| Compound | System | Functional | Remark | Result |
|---|---|---|---|---|
| CsCl-type nickel monoaluminide | Sb substituting for Ni | RPBE | not checked against measurements | principal value of the isotropic elastic dipole tensor, P (positive = expansive) 16.0 eV |
| alpha-quartz silica | complex formed by Hf substituting for Si and the H interstitial, spin-polarized, total moment 1 μB at charge state 0 and 0 μB at charge state -1, not the lowest-energy structure but a metastable one at charge state -1 | HISS | one charge is never the lowest (negative U); one vibration describes it poorly; such values missed their lab check | Huang–Rhys factor in charge state 0, starting from the geometry of charge state -1 88; ħω_eff, charge state q = 0, along the 0/-1 configuration coordinate 20 meV; Huang–Rhys factor in charge state -1, starting from the geometry of charge state 0 83; ħω_eff, charge state q = -1, along the 0/-1 configuration coordinate 24 meV; emission FWHM at 0 K for electron capture in charge state 0 0.61 eV; PL band width W(0 K) for hole capture by the -1 state 0.61 eV |